MoOCl₃* on NH-precovered Mo(110), 10.7 NH nm⁻² (supercell area of 1.12 nm²) was studied in rev-vdW-DF2 (remark: the layer rearranges into a higher form than its reference, and a lower one may exist; it may split as it lands), where its shortest Mo_ads–Mo_surf distance equals 2.59 Å, its closest Cl(ads)–Mo(surf) contact equals 2.60 Å, its closest O(ads)–Mo(surf) contact equals 2.02 Å, its r_max(Mo–Cl), adsorbate-internal bonds equals 2.58 Å and its length of the Mo–O bond in the adsorbed state equals 2.06 Å.